Simulation summary

Crystal, Symmetry, Case, Functional, Mean atomic volume [Å3/atom]
magnesium hafnium nitride MgHfN₂, #166, under 10 GPa pressure, SevenNet-l3i5 (machine-learned potential), 10.9
NaAcSeTe, #160, -, optB88-vdW, 33.3